At the HSEsol level, Pb4CuSe4I in P3m1 shows a volume per atom of 28 Å³ per atom.